{"formula": "the gas-phase oxidative addition RuCl2(CO)2 + CH4 → RuH(CH3)Cl2(CO)2", "xc": "CCSD(T)//ωB97X-D3(BJ)", "remark": "the same calculation in ωB97M-V missed its lab check on transition metals' reaction enthalpies; a species has a lower, rearranged form", "ΔH_rxn at 298 K [kJ/mol]": 61.3}
{"formula": "clean (10-10) surface of GaN", "case": "O atom (bonded to H and C; donating an H bond to N) of intact adsorbed acetylacetone (enol), surface coverage 1.01 nm⁻²", "xc": "r2SCAN on r2SCAN+rVV10 geometries", "remark": "at best metastable, as a reacted form is lower", "Bader atomic charge q(O) in the electronic ground state [e]": -1.24, "QTAIM charge of O in the presence of the core hole, including the hole's charge [e]": -0.74, "adsorbate's uptake of Bader electrons in response to core ionisation (overstates the charge transfer)": 0.32}
{"formula": "first transition state in the aqueous cleavage of the Si-H bond of Si(SiH3)(OH)2-H (a cluster model of silicon) by water (helped by H3PO4)", "case": "3 further explicit waters, etchant at 1 mol/L, associative path; at this point: Si-O forms and H transfer", "xc": "B3LYP-D4/C-PCM", "r(Si–H_leaving) [Å]": 1.486, "imaginary frequency magnitude [cm⁻¹]": 283, "forming Si–O bond distance [Å]": 1.997, "angle between the incoming and leaving groups at the reaction center [°]": 85}
{"formula": "cyclo[CH2CH2CH2CH2CH]* + * → cyclo[CH2CH2CH2CHCH]* + H* on RuAl(110) (Al/Ru-terminated)", "xc": "r2SCAN+rVV10//rev-vdW-DF2", "remark": "the same calculation in rev-vdW-DF2 missed its lab check; the slab's lower magnetic state isn't used", "intrinsic activation energy of the surface step, from the adsorbed reactant [eV]": 0.07}
{"formula": "amorphous phase of In-Ga-Zn-O with 1:3:6 cation stoichiometry", "case": "Ga atom (bonded to 4 O; 3.77 Å from the defect) at an O vacancy with one H 2.9 Å away (charge -1; as H on metal; the missing O was bonded to 1 Ga and 2 Zn; the metals nearest to the vacant site are Ga at 1.5 Å, Zn at 1.7 Å, Zn at 1.8 Å, Zn at 2.7 Å and Ga at 3.3 Å)", "xc": "DFT (r2SCAN)", "remark": "not checked against measurements; a learned potential made the glass; metals trap two of the electrons, and in HSE06 such forms are almost never as stable as charge +1; without the cell's charged background, about 0.2 eV higher per unit of positive charge; with the core hole its sign may differ", "initial-state Ga 1s binding energy relative to the average for gallium in the defect-free film [eV]": -0.19, "Ga 1s BE shift (initial state only, same atom, defective minus pristine) [eV]": -0.24}
{"formula": "gaseous tBuOH", "case": "name: tert-butanol", "xc": "binary-encounter-Bethe (BEB) theory on G0W0 levels//ωB97X-D3(BJ)", "remark": "not checked against measurements", "energy of the electron-impact ionisation cross-section maximum [eV]": 78}
{"formula": "molybdenum", "sg": "Im-3m", "case": "brittle cleavage along a (100) sheet of Ca solutes occupying Mo lattice sites, calcium sheet concentration 2.52/nm², equivalent to 1 in every 4 primitive planar cells, neutral supercell, split at an interlayer distance of 1.58 Å", "xc": "PBEsol on rescaled r2SCAN geometries", "remark": "not checked against measurements; may be of another magnetic state", "Griffith work of fracture after relaxation (both fracture surfaces together) [J m⁻²]": 5.23}
{"formula": "bare Si(001)-2×1 surface", "case": "reaction SiH2Cl2(g) → SiHCl2* + H* (dissociative adsorption) at neighbouring atoms of two dimers in one row (bare Si and bare Si), slab model with a 2.36 nm² lateral cell", "xc": "r2SCAN+rVV10", "remark": "this method missed its lab check on barriers; the path was followed in a higher electronic state", "energy barrier measured from the adsorbed state [eV]": 0.36, "overall barrier height, largest energy difference between any state and a later, higher one [eV]": 0.36}